Formula & System & Theory & Remark & Result \\
\hline
clean Cu(111) surface & reaction C12H28NSi* + H2 → SiMe2(nOct)(NMe2) + H* at a full inhibitor layer of (dimethylamino)dimethyl(octyl)silane (bound by SiMe2(nOct)(NMe2) → SiC12H28N* + ½ H2; 1.3 per nm²), slab cell with a surface area of 1.48 nm² & optB88-vdW//r2SCAN+rVV10 & r2SCAN+rVV10 missed its lab check on layers' densities and losses & reaction energy (from the separated reactants to the adsorbed products) -0.90 eV; reaction energy (from the separated reactants to the separated products) 0.89 eV; desorption energy of the gaseous product 1.79 eV \\
clean (100) surface of TiN & reaction [C7H6O]* + Ru(tmm)(CO)3 → [C7H6O]Ru(tmm)(CO)2* + CO (Ru(tmm)(CO)3 = tricarbonyl(trimethylenemethane)ruthenium) at a full inhibitor layer of benzaldehyde (bound by benzaldehyde → benzaldehyde*; 2.2 per nm²), slab cell with a surface area of 1.78 nm² & r2SCAN+rVV10 & not checked against measurements; other bonds change too & reaction energy (from the separated reactants to the separated products) 0.88 eV \\
HfO$_{2}$ (amorphous, 6.7 OH/nm²) with the adsorbate from O-H* + Ru(PhEt)(Et-chd) → O-Ru(PhEt)(Et-chd·H)* & reaction Ru(PhEt)(Et-chd·H)* + H2 → RuH(PhEt)* + Et-chd·H2, slab cell with a surface area of 1.19 nm² & ωB97M-V//r2SCAN+rVV10 & not checked against measurements; one patch of a glass that a learned potential made; the precursor's own reaction is doubtful & reaction energy (from the separated reactants to the adsorbed products) 0.58 eV; reaction energy (from the separated reactants to the separated products) 0.89 eV; desorption energy of the gaseous product 0.32 eV \\
a-SiO$_{2}$ with an OH site density of 4.1 sites/nm² & reaction O-H* + Ir(MeCp)(chd) → O-Ir(MeCp)(chd·H)* (Ir(MeCp)(chd) = (1,3-cyclohexadiene)(methylcyclopentadienyl)iridium), slab cell with a surface area of 1.45 nm² & ωB97M-V//r2SCAN+rVV10 & not checked against measurements; one patch of a glass that a learned potential made; the slab has a lower form & reaction energy (from the separated reactants to the adsorbed products) -1.02 eV \\
bare Ru(0001) & reaction HfI4 → HfI3* + I* at a full inhibitor layer of bis(dimethylamino)dimethylsilane (bound by SiMe2(NMe2)2 → SiC6H17N2* + ½ H2; 1.9 per nm²), less one molecule per cell,, 1.57 nm² cell & rev-vdW-DF2//r2SCAN+rVV10 & not checked against measurements & reaction energy (from the separated reactants to the adsorbed products) -3.93 eV \\
clean Mo(110) surface & reaction 2 SiC4H11O3* → Si2C4H13O6* + C4H9* at a full inhibitor layer of butyltrihydroxysilane (bound by Si(nBu)(OH)3 → SiC4H11O3* + ½ H2; 5.2 per nm²), slab cell with a surface area of 1.54 nm² & r2SCAN+rVV10 & this method missed its lab check on layers' densities and losses; the products may lie far above their lowest places & reaction energy (to the adsorbed products) 1.93 eV \\
amorphous MoO$_{3}$ surface bearing 4.1 OH groups per square nanometer, a model of the native oxide on Mo metal & reaction Ru(EtCp)2 → C14H17Ru* + H* (by C-H scission; Ru(EtCp)2 = bis(ethylcyclopentadienyl)ruthenium) at a full inhibitor layer of pyridine (bound by pyridine → C5H4N* + H*; 2.0 per nm²), less one molecule per cell,, slab cell with a surface area of 1.46 nm² & HSE06-D3(BJ)//r2SCAN+rVV10 & not checked against measurements; one patch of a glass that a learned potential made & reaction energy (from the separated reactants to the adsorbed products) 0.93 eV \\
amorphous Si$_{3}$N$_{4}$ film surface with NH$_{2}$ and NH site densities of 4.3 and 4.3 nm⁻², respectively & reaction N-H* + CCTBA → N-Co2(CO)6(C6H10·H)* (with further changes of bonds; CCTBA = dicobalt hexacarbonyl tert-butylacetylene), slab cell with a surface area of 1.16 nm² & ωB97M-V//r2SCAN+rVV10 & not checked against measurements; its edge-sharing tetrahedra may be unusually reactive; its electronic state is in doubt; one patch of a glass that a learned potential made; other bonds change too; the slab has a lower form & reaction energy (from the separated reactants to the adsorbed products) -0.12 eV \\
bare Ta(110) & reaction SiMe3(NMe2) → SiMe3* + NMe2* (SiMe3(NMe2) = (dimethylamino)trimethylsilane), 1.23 nm² cell & optB88-vdW//r2SCAN+rVV10 & not checked against measurements & reaction energy (from the separated reactants to the adsorbed products) -1.85 eV \\
AlN(0001) with 3/4 ML NH$_{2}$ and 1/4 ML NH$_{3}$ on the top-layer Al atoms & reaction N-H* + MoO2Br2 → N-MoO2Br* + HBr, slab cell with a surface area of 1.00 nm² & rev-vdW-DF2//r2SCAN+rVV10 & not checked against measurements; the polar slab has an unscreened field & reaction energy (from the separated reactants to the separated products, with the surface annealed) -0.15 eV \\
amorphous Al2O3 with 7.2 OH per nm², carrying the product of Ru(chd)(CO)3 → Ru(chd)(CO)2* + CO & reaction Ru(chd)(CO)2* + H2 → RuH(CO)2(chd·H)* (and then RuC8H10O2 leaves to the gas), 1.11 nm² cell & r2SCAN+rVV10 & not checked against measurements; one patch of a glass that a learned potential made; the path runs on past a lower product; the slab has a lower form & reaction energy (from the separated reactants to the adsorbed products) 0.50 eV; reaction energy (from the separated reactants to the separated products) 1.50 eV; desorption energy of the gaseous product 1.00 eV \\
Si(100)-2×1 fully covered by H–Si–Si–NH$_{2}$ dimers with the same orientation along the row & reaction MoO2Cl2 → MoOCl2* + O*, slab cell with a surface area of 1.18 nm² & rev-vdW-DF2//r2SCAN+rVV10 & not checked against measurements; its electronic state is in doubt & reaction energy (from the separated reactants to the adsorbed products, with the surface annealed) -2.05 eV \\